crystal  case  functional  remark  result
amorphous GaZnO_x (Ga/Zn = 1/1)  Ga atom (bonded to 4 O at 1.84 to 1.89 Å) (the higher in coupling of 2 such), pristine, quenched model 4  HSE06 on r2SCAN geometries  such values missed their lab check; a learned potential made the glass; the sign means little, as η is near 1  ⁷¹Ga quadrupolar coupling constant C_Q 17.1 MHz
bare Ir(111)  O atom (bonded to 3 Ir of the surface) of the adsorbed product of the step MoO2Cl2 → MoOCl2* + O*, coverage 0.98 per nm²  RPBE ΔSCF on r2SCAN+rVV10 geometries  not checked against measurements; the product may have lower forms  BE(O 1s) + Φ(adsorbate-free surface) − BE(O 1s, O bonded to Mo in MoO2Cl2 gas) -2.65 eV
bare Si(001)-2×1  band of the Si-C stretch of CH3 bonded to Si (one mode per cell) at the reacting site after the step SiH3CH3(g) → SiH2CH3* + H* (at the two atoms of one dimer (bare Si and bare Si)), lateral cell size 2.4 nm²  GGA-PBEsol  not checked against measurements; the product may have lower forms; rough, from few k-points  infrared band strength per cell, summed over the two in-plane axes 6.7 km/mol
hydroxylated monoclinic HfO2(-111), with 2.3 terminal OH and 2.3 bridging OH per nm²  reaction O-H* + BCl3 → O-BCl2* + HCl (first ligand exchange), periodic cell with a 1.31 nm² cross section  HSE06-D3(BJ)//r2SCAN+rVV10  -  calculated pre-reaction bandgap of the thin slab with surface states included 5.93 eV; energy of the slab's highest occupied state with respect to vacuum prior to reaction -7.75 eV; lowest unoccupied eigenvalue of the slab prior to the step (E_vac = 0) -1.82 eV; calculated band gap of the thin slab after the reaction step (surface states included, any gas-phase product removed) 5.92 eV; energy of the slab's highest occupied state with respect to vacuum after reaction and desorption of any gaseous byproduct -8.02 eV; lowest unoccupied energy level of the product slab with respect to vacuum, without any gaseous by-product -2.10 eV
second intermediate in the aqueous cleavage of the Si-N bond of Si(NH2)2(OH)-N(SiH3)2 (a cluster model of silicon nitride) by HF with HCl  3 further explicit waters, etchant at 1 mol/L, its parts already together, associative path; at this point: adduct  ωB97M-V/SMD//B3LYP-D4  -  Wiberg bond order between the central Si and the leaving N 0.69; IAO partial charge of the central Si 1.84 e; IAO charge on the leaving N -1.35 e; Wiberg bond order (WBO) of the new silicon–fluorine bond 0.58
wurtzite GaN  cadmium-for-gallium substitution adjacent to a hydrogen interstitial defect, charge 0, atom: N with 1 H at 1.03 Å, 3 Ga at 1.99 to 2.00 Å and 1 Cd at 2.36 Å, 1.0 Å from the defect  r2SCAN ΔSCF  such values missed their lab check  N 1s binding energy shift with respect to the pristine bulk 0.93 eV; initial-state component of the nitrogen 1s XPS chemical shift, referenced to the defect-free host 0.61 eV; core-hole screening component of the nitrogen 1s XPS chemical shift vs. the defect-free crystal 0.32 eV
H/Ge(100)-(2×1) with H-Ge-Ge-H dimers  etch step (*Ge)2GeH2 → the surface without it + GeH2(g) (GeH2 leaving; once the site has reacted with 1 H2), periodic slab with a lateral area of 1.28 nm²  r2SCAN+rVV10  -  ΔZPE of reaction to the separated products -0.16 eV
NH3* → NH2* + H* on acac-precovered Mo(110) (1.7 acac/nm²)  1.75 nm² cell, acac: acetylacetonate  r2SCAN+rVV10//rev-vdW-DF2  the same calculation in rev-vdW-DF2 missed its lab check on clean surfaces' barriers; the search may have missed a lower arrangement of the layer  activation barrier relative to the adsorbed reactant 0.77 eV; reverse activation barrier from the separately adsorbed products 1.85 eV